Ba2LaSbO6 (Fm-3m) (fixed Ba2YSbO6 cell) was studied in HSE06 hybrid DFT, where its computed E_g^dir equals 6.109 eV. Within GGA-PBEsol, Pb3SnSe4 (P4/mmm) is found to have a V/N of 28 Å^3/atom. ordered Hf2Ni2Al0.5Ga0.5Sb (I-4) was studied in HSE06 hybrid DFT, where its highest Gamma-point phonon wavenumber of the calculated cell equals 328.0 cm⁻¹ and its enthalpy of mixing ΔH_mix from the I-42d end members Hf2Ni2AlSb and Hf2Ni2GaSb equals 0.198 meV atom⁻¹. Within MACE-MPA-0 (machine-learned potential), MnCdSe2 (R-3m) (remark: doubtful: it relaxed to a cell whose proportions differ from the given one's by over 8%) is found to have a V/N of 24 Å^3/atom. Within r²SCAN+D3(BJ), ordered In0.5Ga0.5SbSeTe2 (Pm) is found to have a D(E) averaged from about 0.4 eV below to about 0.4 eV above E_F of 0.208 states/eV per atom. Within HSE06 hybrid DFT, SrLaIr4 intermetallic (F-43m) is found to have a D(E) averaged from about 0.2 eV below to about 0.2 eV above E_F of 0.767 states/eV per atom. LaYMo2N6 (Pm) (+1.2% uniaxial strain along [001]) was studied in GGA-PBEsol, where its V/N equals 16 Å^3/atom. Ag2PbSe2O8 (R-3m) was studied in WC (remark: doubtful: it includes the strain energy of another functional's geometry), where its ΔE_f equals -0.6 eV atom⁻¹. Within GGA-PBEsol, titanium molybdenum carbide (TiMoC) (Pmn2_1) is found to have a V/N of 12 Å^3/atom. Within PET-OMat-S (machine-learned potential), ZrAuIn (F-43m) (-0.75% biaxial strain in the (111) plane) is found to have a strain energy of 1.499 meV atom⁻¹ and a mean in-plane stress σ_∥ (positive = tensile) of -1.437 GPa. HfZrTiTeS5 (P1) was studied in DD-RSH-CAM, where its computed E_g^dir equals 1.589 eV. ZnInGaHfN4 (Pm) was studied in HSE06 hybrid DFT, where its computed E_g equals 1.6 eV. Within GGA-PBEsol, AlBAs2 (R3m) (-2% uniaxial strain along [1-100]) is found to have a strain energy of 3.474 meV atom⁻¹ and a σ_uniaxial (tensile > 0) of -3.065 GPa. Within GGA-PBEsol, TaMo2W3 intermetallic (P4/mmm) (fixed TaNb2W3 cell) is found to have a bulk resistivity at room temperature of 6 μΩ cm. Within DFT-LDA, ordered In0.5Al0.5P (I-42d) (-1.5% (001) biaxial strain) is found to have a V/N of 22 Å^3/atom. Within PET-OMat-S (machine-learned potential), Y4C2SbP (P-6m2) is found to have a ΔE_f of -0.7 eV atom⁻¹.